Computed values

Mg4Sc2N (space group I4/mmm) by PBEsol -> elastic constant C33 78.09 GPa, elastic constant C44 35.43 GPa, Poisson's ratio (Hill average) 0.247, longitudinal speed of sound in a polycrystal 6.671 km/s, transverse speed of sound in a polycrystal 3.865 km/s, elastic Debye temperature 465.5 K
Ba₂TaTiO₆ (space group P4/mmm, no. 123) by PBEsol -> elastic constant C33 327.1 GPa, elastic constant C44 102.7 GPa, Poisson's ratio (Hill average) 0.249, longitudinal speed of sound in a polycrystal 6.582 km/s, transverse speed of sound in a polycrystal 3.807 km/s, elastic Debye temperature 534.2 K
Y₂RePt₃Si₄ (space group P4̄m2, no. 115) by PBEsol -> elastic constant C33 255.5 GPa, elastic constant C44 64.85 GPa, Poisson's ratio (Hill average) 0.327, longitudinal speed of sound in a polycrystal 5.070 km/s, transverse speed of sound in a polycrystal 2.572 km/s, elastic Debye temperature 334.8 K
Ca2LuNi7P3 (space group I-4m2) by r2SCAN -> elastic constant C33 194.9 GPa, elastic constant C44 68.49 GPa, Poisson's ratio (Hill average) 0.308, longitudinal speed of sound in a polycrystal 5.595 km/s, transverse speed of sound in a polycrystal 2.945 km/s, elastic Debye temperature 402.3 K
HfFePtSi₂ (space group I4̄m2, no. 119) by PBEsol -> elastic constant C33 374.7 GPa, elastic constant C44 89.39 GPa, Poisson's ratio (Hill average) 0.298, longitudinal speed of sound in a polycrystal 5.489 km/s, transverse speed of sound in a polycrystal 2.946 km/s, elastic Debye temperature 403.1 K
CsRbZnFeH6 (space group P3m1) by r2SCAN -> elastic constant C33 159.3 GPa, elastic constant C44 9.53 GPa, Poisson's ratio (Hill average) 0.258, longitudinal speed of sound in a polycrystal 3.630 km/s, transverse speed of sound in a polycrystal 2.073 km/s, elastic Debye temperature 279.5 K
Rb₂MnI₄ (space group I4/mmm, no. 139) by PBEsol (remark: not the ground state) -> elastic constant C33 27.56 GPa, elastic constant C44 2.70 GPa, largest spin moment on one atom 4.339 μB, magnetocrystalline anisotropy (positive for an easy axis) -0.034 meV/atom, magnetocrystalline anisotropy per volume (positive for an easy axis) -0.132 MJ/m³, orbital moment of the most magnetic element 0.022 μB
Hf₆Bi₂As (space group P6̄2m, no. 189) by r2SCAN -> elastic constant C33 165.9 GPa, elastic constant C44 61.91 GPa, Poisson's ratio (Hill average) 0.325, longitudinal speed of sound in a polycrystal 3.665 km/s, transverse speed of sound in a polycrystal 1.865 km/s, elastic Debye temperature 223.1 K
V2WMn2 (space group R-3m) by r2SCAN -> elastic constant C33 395.7 GPa, elastic constant C44 131.3 GPa, Poisson's ratio (Hill average) 0.304, longitudinal speed of sound in a polycrystal 6.293 km/s, transverse speed of sound in a polycrystal 3.338 km/s, elastic Debye temperature 477.7 K
Ca₂PbCl₆ (space group P3̄1m, no. 162) by HSE06+D3 -> elastic constant C33 13.63 GPa, elastic constant C44 3.46 GPa, Poisson's ratio (Hill average) 0.279
Zr₄NbN₄ (space group I4/m, no. 87) by r2SCAN -> elastic constant C33 458.5 GPa, elastic constant C44 119.2 GPa, Poisson's ratio (Hill average) 0.253, longitudinal speed of sound in a polycrystal 7.615 km/s, transverse speed of sound in a polycrystal 4.381 km/s, elastic Debye temperature 616.0 K
TaV₅C₄ (space group P4/m, no. 83) by PBEsol -> elastic constant C33 495.1 GPa, elastic constant C44 163.4 GPa, Poisson's ratio (Hill average) 0.267, longitudinal speed of sound in a polycrystal 7.915 km/s, transverse speed of sound in a polycrystal 4.462 km/s, elastic Debye temperature 695.4 K
Y₃Se₄ (space group R3̄m, no. 166) by rVV10 -> elastic constant C33 52.18 GPa, elastic constant C44 11.29 GPa, Poisson's ratio (Hill average) 0.293
CsZnCoH₆ (space group P312, no. 149) by PBEsol -> elastic constant C33 68.23 GPa, elastic constant C44 7.69 GPa, Poisson's ratio (Hill average) 0.320, longitudinal speed of sound in a polycrystal 3.840 km/s, transverse speed of sound in a polycrystal 1.977 km/s, elastic Debye temperature 289.6 K
RbFeF₆ (space group R3̄m, no. 166) by r2SCAN -> elastic constant C33 46.01 GPa, elastic constant C44 2.52 GPa, largest spin moment on one atom 2.507 μB, Poisson's ratio (Hill average) 0.337
CsNa2AsSe4 (space group I-42m) by r2SCAN -> elastic constant C33 24.30 GPa, elastic constant C44 6.08 GPa, Poisson's ratio (Hill average) 0.320, longitudinal speed of sound in a polycrystal 2.901 km/s, transverse speed of sound in a polycrystal 1.494 km/s, elastic Debye temperature 156.4 K
Rh₃CuAl₄ (space group P4/mmm, no. 123) by HSE06 -> elastic constant C33 276.8 GPa, elastic constant C44 117.9 GPa, Poisson's ratio (Hill average) 0.260, longitudinal speed of sound in a polycrystal 6.578 km/s, transverse speed of sound in a polycrystal 3.745 km/s, elastic Debye temperature 525.5 K
Ru₂CoAl₄ (space group R3̄m, no. 166) by r2SCAN -> elastic constant C33 285.2 GPa, elastic constant C44 53.92 GPa, Poisson's ratio (Hill average) 0.321, longitudinal speed of sound in a polycrystal 6.475 km/s, transverse speed of sound in a polycrystal 3.328 km/s, elastic Debye temperature 459.1 K
AgCu2AlTe4 (space group I-42m) by r2SCAN -> elastic constant C33 63.24 GPa, elastic constant C44 13.69 GPa, Poisson's ratio (Hill average) 0.415
Ta₅W₄Mo (space group P4/mmm, no. 123) by PBEsol -> elastic constant C33 389.0 GPa, elastic constant C44 74.58 GPa, Poisson's ratio (Hill average) 0.358, longitudinal speed of sound in a polycrystal 4.595 km/s, transverse speed of sound in a polycrystal 2.160 km/s, elastic Debye temperature 284.6 K
Ca₂Ir₄LiSi₃ (space group P4̄m2, no. 115) by PBEsol -> elastic constant C33 207.4 GPa, elastic constant C44 53.87 GPa, Poisson's ratio (Hill average) 0.326, longitudinal speed of sound in a polycrystal 4.886 km/s, transverse speed of sound in a polycrystal 2.480 km/s, elastic Debye temperature 326.1 K
Al₃MoC₄ (space group R3̄m, no. 166) by r2SCAN -> elastic constant C33 445.6 GPa, elastic constant C44 98.42 GPa, Poisson's ratio (Hill average) 0.298, longitudinal speed of sound in a polycrystal 8.842 km/s, transverse speed of sound in a polycrystal 4.744 km/s, elastic Debye temperature 737.9 K
Ti₂S (space group P6₃/mmc, no. 194) by PBEsol -> elastic constant C33 290.2 GPa, elastic constant C44 97.72 GPa, Poisson's ratio (Hill average) 0.269, longitudinal speed of sound in a polycrystal 7.183 km/s, transverse speed of sound in a polycrystal 4.039 km/s, elastic Debye temperature 536.3 K
WMo₅N₃ (space group P3m1, no. 156) by HSE06 -> elastic constant C33 622.1 GPa, elastic constant C44 97.93 GPa, Poisson's ratio (Hill average) 0.363, longitudinal speed of sound in a polycrystal 6.719 km/s, transverse speed of sound in a polycrystal 3.117 km/s, elastic Debye temperature 459.8 K
Nb₄Ag₃ (space group P6/mmm, no. 191), keeping the Nb₄Cu₃ lattice by PBEsol -> elastic constant C33 521.7 GPa, elastic constant C44 75.50 GPa, Poisson's ratio (Hill average) 0.363, longitudinal speed of sound in a polycrystal 6.436 km/s, transverse speed of sound in a polycrystal 2.982 km/s, elastic Debye temperature 406.6 K
BaLaTi2N5 (space group P4/mmm) by PBEsol -> elastic constant C33 231.7 GPa, elastic constant C44 79.59 GPa, Poisson's ratio (Hill average) 0.312, longitudinal speed of sound in a polycrystal 6.532 km/s, transverse speed of sound in a polycrystal 3.413 km/s, elastic Debye temperature 472.6 K
LaHgGa₂Al₄ (space group P4/mmm, no. 123) by r2SCAN -> elastic constant C33 142.4 GPa, elastic constant C44 58.14 GPa, Poisson's ratio (Hill average) 0.281, longitudinal speed of sound in a polycrystal 4.641 km/s, transverse speed of sound in a polycrystal 2.562 km/s, elastic Debye temperature 310.0 K
Co₂AlGa₂ (space group P3̄m1, no. 164) by r2SCAN -> elastic constant C33 349.1 GPa, elastic constant C44 66.77 GPa, Poisson's ratio (Hill average) 0.279, longitudinal speed of sound in a polycrystal 6.074 km/s, transverse speed of sound in a polycrystal 3.365 km/s, elastic Debye temperature 470.9 K
AuNi2InSb (space group P3m1) by PBEsol -> elastic constant C33 205.8 GPa, elastic constant C44 46.22 GPa, Poisson's ratio (Hill average) 0.346, longitudinal speed of sound in a polycrystal 4.181 km/s, transverse speed of sound in a polycrystal 2.027 km/s, elastic Debye temperature 265.4 K
Sc2MnCdC (space group P4/mmm) by PBEsol (remark: not the ground state; doubtful) -> elastic constant C33 361.6 GPa, elastic constant C44 73.65 GPa, Poisson's ratio (Hill average) 0.243, longitudinal speed of sound in a polycrystal 6.461 km/s, transverse speed of sound in a polycrystal 3.764 km/s, elastic Debye temperature 499.0 K
HfTaAl (space group P6₃/mmc, no. 194), keeping the TiTaAl lattice by PBEsol -> elastic constant C33 450.6 GPa, elastic constant C44 81.69 GPa, Poisson's ratio (Hill average) 0.296, longitudinal speed of sound in a polycrystal 5.184 km/s, transverse speed of sound in a polycrystal 2.789 km/s, elastic Debye temperature 366.1 K
Ti₂TaNbCu₂Al₁₀ (space group I4/mmm, no. 139) by PBEsol -> elastic constant C33 193.8 GPa, elastic constant C44 78.92 GPa, Poisson's ratio (Hill average) 0.249, longitudinal speed of sound in a polycrystal 6.495 km/s, transverse speed of sound in a polycrystal 3.754 km/s, elastic Debye temperature 499.5 K